Simulation summary

r²SCAN+rVV10 predicts that cubic silver (100)/monoclinic strontium dialuminate (100) (remark: this method failed a lab check: work of separation) has an ideal work of separation (W_sep) of 0.605 J/m2. r²SCAN+rVV10 gives Cmce BaSiN2(010) on Fm-3m NaCl(110) an ideal work of separation (W_sep) of 0.386 J/m2, a shortest interatomic distance across the interface of 2.62 angstrom and an interface dipole barrier of -1.24 eV. HSE06+SOC gives the Si0.03125Ge0.875Sn0.09375–Ge0.25Si0.75 heterointerface, coherently strained to (001)-oriented Ge0.96875Sn0.03125 a barrier height for electrons going from Si0.03125Ge0.875Sn0.09375 to Ge0.25Si0.75 of -0.559 eV, a barrier height for holes going from Si0.03125Ge0.875Sn0.09375 to Ge0.25Si0.75 of 0.488 eV, a theoretical band gap E_g of Si0.03125Ge0.875Sn0.09375 of 0.527 eV and a theoretical band gap E_g of Ge0.25Si0.75 of 0.456 eV. r²SCAN predicts that tetragonal AlFe7 (I4/mmm) has an enthalpy of formation of -0.10 eV/atom. r²SCAN+rVV10 gives tetragonal indium (001)/tetragonal pentatungsten trisilicide (110), coincidence cell 4 an ideal work of separation (W_sep) of 2.39 J/m2, a shortest interatomic distance across the interface of 2.67 angstrom and a contact potential difference Φ(In) − Φ(W5Si3) of -0.624 eV. r²SCAN+rVV10 gives cubic ruthenium aluminide (110)/hexagonal tungsten carbide (10-10) an ideal work of separation (W_sep) of 5.23 J/m2, a shortest interatomic distance across the interface of 1.93 angstrom and a contact potential difference Φ(RuAl) − Φ(WC) of -0.691 eV. r²SCAN+rVV10 gives cubic potassium chloride (100)/gallium selenide (0001) (P-6m2) an ideal work of separation (W_sep) of 0.195 J/m2, a shortest interatomic distance across the interface of 3.67 angstrom and an interface dipole barrier of -0.175 eV. r²SCAN+rVV10 predicts that orthorhombic Na2PtO2 (001)/orthorhombic lanthanum chromite (100) has an ideal work of separation (W_sep) of 1.13 J/m2, a shortest interatomic distance across the interface of 2.13 angstrom and an interface dipole barrier of -2.23 eV.